| Crystal | Space group | Theory | Formation energy per atom [eV per atom] |
|---|---|---|---|
| Sm4Si2O7S3 | I41/amd | r2SCAN | -3.2 |
| MnRu2 | Cm | r2SCAN | 0.0 |
| MnMoF6 | R-3 | r²SCAN+U | -2.8 |
| MoIr3 | Pmmn | r2SCAN | -0.3 |
| Y4Ru2Cu | R-3m | r2SCAN | -0.3 |
| Hf3Cu | P4/mmm | r2SCAN | -0.1 |
| TiNbPd2 | P4/mmm | r2SCAN | -0.4 |
| NaFe4Sb12 | Im-3 | r2SCAN | 0.0 |
| HfRh2IrB | P4/mmm | r2SCAN | -0.8 |
| La4CoInBi | Cmcm | r2SCAN | -0.6 |
| Tl4SnTe3 | I4/mcm | r²SCAN+rVV10 | -0.3 |
| Ru2Rh | C2/m | r2SCAN | 0.0 |